DFT results

formula	space group	functional	total (electronic + ionic) dielectric constant
trigonal RbLiGeF6	No. 149	DFT (PBEsol)	5.2
hexagonal RbICl2 (rubidium dichloroiodate)	No. 194	GAM	5.9